## cubic HfIrZnAl in F$\bar{4}$3m
r2SCAN shifted to the HSE06 gap results
zero-frequency electronic refractive index: 4.80
high-frequency dielectric constant ε$_∞$: 23.1
optical constant n at 589 nm: 4.60
absorption threshold for vertical transitions at α = 1 μm⁻¹: 1.22 eV
calculated absorption onset energy minus bandgap: 0.84 eV
absorption threshold for vertical transitions at α = 10 μm⁻¹: 1.47 eV

## Ag2SeO3 in P21/c
r²SCAN results
electron effective mass for density of states calculations: 0.96 m_e
N$_c$ at 300 K: 2.3e+19 per cm³
energy separation to the next conduction band: 0.58 eV
hole effective mass: 3.8 m_e
density-of-states mass m$_d$* for holes: 8.8 m_e
effective density of states in the valence band at 300 K: 6.6e+20 per cm³

## monoclinic manganese monosilicide in P2$_1$/c
r²SCAN results
occupation n_3d per Mn atom: 6.0
Mn 3d-band center vs. E$_F$ (occupied states): -2.18 eV
occupation n_3p per Si atom: 2.9
Si 3p-band center vs. E$_F$ (occupied states): -4.65 eV

## monoclinic TlYFeCl$_6$ in C2
r2SCAN+U+rVV10 results
first-neighbor distance r(Fe–Cl): 2.49 Å
first-neighbor distance r(Y–Cl): 2.63 Å
first-neighbor distance r(Tl–Cl): 3.14 Å

## monoclinic CeAgP$_4$O$_{12}$ in P2$_1$/c
r2SCAN+U results
C44: 20.3 GPa
C55: 26.1 GPa
C66: 35.7 GPa
C15: 3.3 GPa
C25: 1.2 GPa
C35: 2.3 GPa

## orthorhombic GaGeF$_5$ in Immm
r²SCAN results
calculated minimum direct energy gap: 4.69 eV

## tetragonal La$_2$CuIn in P4/mmm
r²SCAN results
reflectance trough wavelength: 690 nm
reflectivity at the dip: 55 %

## hexagonal Nb$_6$NiAl$_2$ in P$\bar{6}$2m
r²SCAN results
occupation n_4d per Nb atom: 4.3
Nb 4d-band center vs. E$_F$ (occupied states): -1.90 eV
occupation n_3d per Ni atom: 8.6
Ni 3d-band center vs. E$_F$ (occupied states): -3.04 eV
occupation n_3p per Al atom: 2.2
Al 3p-band center vs. E$_F$ (occupied states): -2.35 eV

## tetragonal Cs$_2$TlSn$_2$Br$_7$ in I4/mmm
r2SCAN+rVV10 results
centroid of the occupied Sn 5s PDOS (E$_{VBM}$ = 0): -6.03 eV
occupation n_5p per Sn atom: 1.6
occupation n_4p per Br atom: 5.5
centroid of the occupied Br 4p PDOS (E$_{VBM}$ = 0): -3.41 eV

## Sc12Fe6Sb in Im-3, 121Sb Mössbauer spectrum
r²SCAN results
Sb Mössbauer shift δ (w.r.t. InSb): 1.95 mm/s
quadrupolar coupling constant at the Sb nucleus: 0.00 mm/s

## hexagonal Zn₄KSbO₇ in P6₃mc
r²SCAN results
electron effective mass for density of states calculations: 0.22 m_e
N$_c$ at 300 K: 2.6e+18 per cm³
energy separation to the next conduction band: 1.87 eV
hole effective mass: 3.4 m_e
density-of-states mass m$_d$* for holes: 9.6 m_e
effective density of states in the valence band at 300 K: 7.5e+20 per cm³

## trigonal SrRhNpO$_6$ in P$\bar{3}$1c
r²SCAN results
r2SCAN-calculated gap in the absence of spin-orbit effects: 0.30 eV

## orthorhombic TiGeSe$_3$ in Pnma
r2SCAN+rVV10 results
first-neighbor distance r(Ge–Se): 2.52 Å
first-neighbor distance r(Ti–Se): 2.53 Å

## tetragonal La$_5$PdCu$_2$ in I4/mcm
r²SCAN results
formation enthalpy: -0.25 eV atom⁻¹

## Cs2Er2NpSe6 in C2/m
r2SCAN+rVV10 shifted to the HSE06 gap results
zero-frequency electronic refractive index: 2.22
high-frequency dielectric constant ε$_∞$: 4.93
optical constant n at 589 nm: 2.36
static electronic birefringence: 0.154
double refraction for 589 nm light: 0.224
absorption threshold for vertical transitions at α = 1 μm⁻¹: 2.74 eV

## FeAlSi in I4mm
r²SCAN results
elastic shear modulus: 105 GPa
Young's modulus: 259 GPa
Poisson coefficient: 0.24
crystal density: 5.08 g/cm³
bulk modulus (K): 164 GPa
universal anisotropy: 1.4